Simulation summary

HSE06@PBE gives the (010) surface of Ge5S2Te3 in Cm (4.0 Å film) a computed lowest direct bandgap of 2.002 eV.